With the study of adsorption in HSE06+D4 (starting from r2SCAN's structures), we obtain for the (010) face of wolframite-type InNbO4 (slab: large) a NH3 adsorption energy (HSE06+D4) of -1.25 eV.